Calculated properties

tetragonal Ba2Pt in P42/mnm | r²SCAN | E_form -0.72 eV per atom
orthorhombic Gd2InSbO7 in Imma | r²SCAN | E_form -2.72 eV per atom
LiAc2PdO6 in P21/c | r²SCAN | E_form -2.38 eV per atom
orthorhombic La5Al2Sn2 in Cmce | r²SCAN | E_form -0.61 eV per atom
monoclinic ScTi2Pt3 in P2/m | r²SCAN | E_form -1.05 eV per atom
cubic MnCoRuZn in F-43m | r²SCAN | E_form -0.02 eV per atom
orthorhombic La2ZrCo in Pnma | r²SCAN | E_form 0.07 eV per atom
triclinic AgIrBr2F4 in P-1 | r²SCAN | E_form -1.18 eV per atom